Computed values

| compound | symmetry | case | theory | remark | result |
|---|---|---|---|---|---|
| BaSr₂Ti₃O₉ | #65 | - | PBEsol | - | calculated Eg (direct) 1.993 eV |
| ordered ZrBr₁.₅Cl₂.₅ | #1 | - | PBE+D3(BJ) | - | distance from zirconium to the furthest atom in its first coordination sphere 2.821 Å |
| CuScCl₂Br₂ | #8 | - | PBE+D3(BJ) | - | mean atomic volume 24.6 Å³/atom |
| ordered Mg₀.₇₅Cd₀.₂₅O | #8 | - | MACE-MPA-0 (machine-learned potential) | without LO-TO splitting | highest optical phonon frequency at Γ 588 cm^-1 |
| ordered Mo₀.₇₅W₀.₂₅S₂ | #44 | - | PBE+D3(BJ) | - | calculated Eg (direct) 1.497 eV |
| Y4MgZnS8 | F-43m | - | LDA | - | calculated Eg (direct) 0.971 eV |
| In₂BP₂As | #44 | - | PBEsol+D3 | doubtful: the gap is so narrow that the bands may be inverted | hole effective mass (harmonic mean over directions) 0.128 m0 |
| Na2YAuCl6 | Fm-3m | at 6 GPa | PBE | - | average electron effective mass 0.44 m0 |